Simulation summary

Crystal & Case & Method & Remark & Result \\
\hline
pyridine adsorbed on Si(100)-(2×1), with one NH2 and one H on each dimer, and every NH2 on the same side of the row & 0.85 intact molecules per nm² & RPBE-D3//r2SCAN+rVV10 & not checked against measurements & adsorption energy, negative when adsorption is favourable -0.49 eV \\
Ti(OiPr)4 adsorbed on a free monolayer of h-BN & 0.74 intact molecules per nm² & rev-vdW-DF2//r2SCAN+rVV10 & not checked against measurements & adsorption energy, negative when adsorption is favourable -0.83 eV \\
BMe3 adsorbed on α-cristobalite SiO2(101) with 4.9 single silanols per nm² & coverage 0.61 per nm², intact & ωB97M-V//r2SCAN+rVV10 & the same calculation in r2SCAN+rVV10 missed its lab check & adsorption energy, negative when adsorption is favourable -0.43 eV \\
Pt(MeCp)Me3 adsorbed on bare RuAl(110) & 1.00 intact molecules per nm² & rev-vdW-DF2 & the same calculation in r2SCAN+rVV10 missed its lab check; partly dissociated, with a bond stretched by over 18%; at best metastable, as a reacted form is lower in r2SCAN+rVV10 & adsorption energy, negative when adsorption is favourable -2.12 eV \\
HfCl$_4$ on p(2×2)-O/Ir(111), 0.25 ML O in fcc hollows & 0.98 intact molecules per nm² & r2SCAN+rVV10 & not checked against measurements & adsorption energy, negative when adsorption is favourable -2.52 eV \\
SiMe2(NMe2)2 adsorbed on bare bixbyite Y2O3(111) & 0.52 intact molecules per nm² & r2SCAN+rVV10 & not checked against measurements & adsorption energy, negative when adsorption is favourable -1.61 eV \\
Cl$_2$ on an unpassivated rutile TiO$_2$(110) surface & 0.87 intact molecules per nm² & r2SCAN+rVV10 & not checked against measurements; depends on the slab's thickness & adsorption energy, negative when adsorption is favourable -0.58 eV \\
atomic Br on the mixed N/Ti-terminated TiN(100) surface & - & optB88-vdW//rev-vdW-DF2 & the same calculation in rev-vdW-DF2 missed its lab check & surface binding energy of the adsorbate, E$_b$ (negative if bound) -3.55 eV; formation energy relative to HBr(g) and H$_2$(g) -1.93 eV \\
tBuOH adsorbed on bare α-Al2O3(0001) & 0.73 intact molecules per nm² & ωB97M-V//r2SCAN+rVV10 & - & adsorption energy, negative when adsorption is favourable -1.89 eV \\
AlMe3 adsorbed on fluorinated bixbyite In2O3(111), with 3.4 bridging F per nm² & 0.56 intact molecules per nm² & rev-vdW-DF2//r2SCAN+rVV10 & not checked against measurements; counts from the monomer, though the vapour can be largely dimers; at best metastable, as a reacted form is lower in r2SCAN+rVV10 & adsorption energy, negative when adsorption is favourable -1.62 eV \\
cyclo[CH(SiH$_3$)CHCHCHCH](ads) on RhSi(011) (Si-terminated, MnP prototype, b < a < c) & - & RPBE//rev-vdW-DF2 & the same calculation in rev-vdW-DF2 missed its lab check; a pose with a barely broken bond is lower; some starts fell apart, so it may be short-lived & surface binding energy of the adsorbate, E$_b$ (negative if bound) -0.18 eV; formation energy w.r.t. SiH$_4$(g) + CH$_4$(g) + H$_2$(g) 6.49 eV \\
Hhfac adsorbed on Cu(111) & Hhfac: hexafluoroacetylacetone (enol) & optB88-vdW//rev-vdW-DF2 & the same calculation in rev-vdW-DF2 missed its lab check & surface binding energy of the adsorbate, E$_b$ (negative if bound) -0.66 eV; energy of formation from H$_2$O(g), CH$_4$(g), HF(g) and H$_2$(g) 8.88 eV \\
W(NtBu)2(NMe2)2 adsorbed on Ru(0001), with a quarter layer of O in hcp hollows (2×2) & coverage 0.57 per nm², intact & vdW-DF2 & not checked against measurements & adsorption energy, negative when adsorption is favourable -1.28 eV \\
HI adsorbed on hydroxylated m-HfO$_2$($\bar{1}$11), 2.3 terminal + 2.3 bridging OH nm⁻² & 0.76 intact molecules per nm² & RPBE-D3//r2SCAN+rVV10 & not checked against measurements; at best metastable, as a reacted form is lower in r2SCAN+rVV10 & adsorption energy, negative when adsorption is favourable -0.43 eV \\
tmeda adsorbed on Al/Ni-terminated NiAl(110) & tmeda: tetramethylethylenediamine & r2SCAN+rVV10//rev-vdW-DF2 & the same calculation in rev-vdW-DF2 missed its lab check & surface binding energy of the adsorbate, E$_b$ (negative if bound) -1.57 eV; formation energy w.r.t. CH$_4$(g) + NH$_3$(g) + H$_2$(g) 4.92 eV \\
atomic F adsorbed on Mo/Si-terminated tetragonal MoSi2(110) & - & RPBE//rev-vdW-DF2 & the same calculation in rev-vdW-DF2 missed its lab check & surface binding energy of the adsorbate, E$_b$ (negative if bound) -4.48 eV; formation energy relative to HF(g) and H$_2$(g) -0.80 eV \\
HexSH adsorbed on bare θ-TaN(0001), ending in Ta & 1.12 intact molecules per nm² & rev-vdW-DF2 & the same calculation in r2SCAN+rVV10 missed its lab check; the surface is metastable, as it has a lower form; at best metastable, as a reacted form is lower in r2SCAN+rVV10 & adsorption energy, negative when adsorption is favourable -2.44 eV \\
tBuCOOH adsorbed on Mo(110), with half a layer of O in threefold hollows (2×1) & 0.89 intact molecules per nm² & vdW-DF2 & not checked against measurements & adsorption energy, negative when adsorption is favourable -1.15 eV \\
MoF6 adsorbed on bare C54-TiSi2(001) & coverage 0.64 per nm², intact & rev-vdW-DF2 & not checked against measurements; the slab relaxes otherwise than in r2SCAN+rVV10; partly dissociated, with a bond stretched by over 18%; the thin slab distorts; the surface is metastable, as it has a lower form; at best metastable, as a reacted form is lower in r2SCAN+rVV10; a bond of the surface opens & adsorption energy, negative when adsorption is favourable -3.23 eV \\
atomic hydrogen on the bare RuO$_2$(110) surface & coverage of 0.85 × 10¹⁴ cm⁻² & rev-vdW-DF2 & the same calculation in r2SCAN+rVV10 missed its lab check & adsorption energy, negative when adsorption is favourable -3.50 eV; adsorption energy using one-half the total energy of free H$_2$ as the zero -1.07 eV \\
AlMe3 adsorbed on bare Ti(0001) & coverage 0.84 per nm², intact & vdW-DF2 & the same calculation in r2SCAN+rVV10 missed its lab check; counts from the monomer, though the vapour can be largely dimers; at best metastable, as a reacted form is lower in r2SCAN+rVV10 & adsorption energy, negative when adsorption is favourable -1.00 eV \\
O$_2$ adsorption on Ru/Si-terminated CsCl-type RuSi(110) & - & r2SCAN+rVV10//rev-vdW-DF2 & the same calculation in rev-vdW-DF2 missed its lab check & surface binding energy of the adsorbate, E$_b$ (negative if bound) -1.55 eV; formation energy relative to H$_2$O(g) and H$_2$(g) 3.42 eV \\
HCN surface species on a CoSi$_2$(111) slab with silicon termination & - & r2SCAN+rVV10//rev-vdW-DF2 & the same calculation in rev-vdW-DF2 missed its lab check & surface binding energy of the adsorbate, E$_b$ (negative if bound) -1.62 eV; formation energy w.r.t. CH$_4$(g) + NH$_3$(g) + H$_2$(g) 1.96 eV \\
BH$_2$OC(CF$_3$)(CHC(CF$_3$)(O))/Rh(211) & - & RPBE//rev-vdW-DF2 & the same calculation in rev-vdW-DF2 missed its lab check & surface binding energy of the adsorbate, E$_b$ (negative if bound) -0.58 eV; formation energy against BH$_3$(g), H$_2$O(g), CH$_4$(g), HF(g) and H$_2$(g) 9.45 eV \\